1. 4H-carborundum, N interstitial, 4H polytype, charge 0, spin 1/2, about Cs symmetry, nucleus: C with 1 N at 1.37 Å and 2 Si at 1.79 Å, with the most spin: HSE06 ¹³C isotropic hyperfine parameter a<sub>iso</sub> 64.6 MHz, dipolar ¹³C hyperfine coupling constant T (A∥ = a<sub>iso</sub> + 2T) 64.2 MHz, local spin population from Voronoi analysis 0.664 electrons, atomic s spin population ρ<sub>s</sub> (PAW sphere) 0.021 electrons, local p-channel spin population (PAW-sphere projection) 0.348 electrons